First-principles data

CNNbTi (space group P4/mmm, No. 123), neutral titanium vacancy, 32-atom cell by AM05 => density of states within about 0.4 eV of the Fermi level 0.370 states/eV per atom
MnPd2 (space group Pnma, No. 62) by WC => density of states within about 0.4 eV of the Fermi level 0.493 states/eV per atom, largest spin moment on one atom 3.972 μB [expt.: ordered moment 4 μB (orthorhombic, powder, for Mn, sample with 32 at% Mn, neutron diffraction)]
Al6TiW (space group C2/m, No. 12), indium substituting for aluminum (next to 8 Al, 2 Ti and 2 W), 1 in 18 by LAK => density of states within about 0.4 eV of the Fermi level 0.236 states/eV per atom
ordered Fe2Al0.5Ga0.5O4 (space group F-43m, No. 216) by rSCAN => density of states within about 0.4 eV of the Fermi level 0.349 states/eV per atom, spin polarisation near the Fermi level -100 %, largest spin moment on one atom 3.918 μB
In2AlAsSb2 (space group P3m1) by DFT (PBE) (remark: doubtful) => density of states within about 0.4 eV of the Fermi level 0.070 states/eV per atom
KPb2 (space group Fd-3m) by SCAN => density of states within about 0.4 eV of the Fermi level 0.373 states/eV per atom
Pd3Si2Ti2 (space group R3m, No. 160), germanium substituting for silicon (11-fold site), 25% Ge by PW91 => density of states within about 0.4 eV of the Fermi level 0.456 states/eV per atom
NbS4Sn (space group P-3m1, No. 164), tellurium substituting for sulfur (next to 3 Nb), 1 in 16 by LAK => density of states within about 0.4 eV of the Fermi level 0.293 states/eV per atom
ordered Zr0.5Ti0.5Si2 (space group Pmmn, No. 59) by DFT (LDA) => density of states within about 0.4 eV of the Fermi level 0.261 states/eV per atom
C2Hf3N (space group I4/mmm, No. 139), neutral hafnium vacancy (next to 5 C and 1 N), 30-atom cell by optB88-vdW => density of states within about 0.4 eV of the Fermi level 0.235 states/eV per atom
CN4Ti4V (space group R3m, No. 160), oxygen substituting for nitrogen (site 3 of 4), 25% O by DFT (LDA) => density of states within about 0.4 eV of the Fermi level 0.548 states/eV per atom, spin polarisation near the Fermi level 4.94 %, net spin moment of the cell 0.493 μB, largest spin moment on one atom 0.367 μB
Au (space group Fm-3m), neutral B interstitial, 27-atom cell by WC (remark: doubtful) => density of states within about 0.4 eV of the Fermi level 0.275 states/eV per atom
AsIn3NP (space group P3m1, No. 156), germanium substituting for arsenic, 1 in 9 by r2SCAN+D3(BJ)-ATM => density of states within about 0.4 eV of the Fermi level 0.100 states/eV per atom
Se4TaV (space group P-6m2, No. 187) by DFT (PBE) => density of states within about 0.4 eV of the Fermi level 0.548 states/eV per atom, spin polarisation near the Fermi level -14.09 %, largest spin moment on one atom 1.156 μB
CN4Nb5 (space group I4/m, No. 87), neutral niobium vacancy (next to 2 C and 4 N), 30-atom cell by DFT (r2SCAN) => density of states within about 0.4 eV of the Fermi level 0.252 states/eV per atom
Y2BiO2 (space group I4/mmm), S substituting for O, 10% S by r2SCAN+SOC => density of states within about 0.4 eV of the Fermi level 0.145 states/eV per atom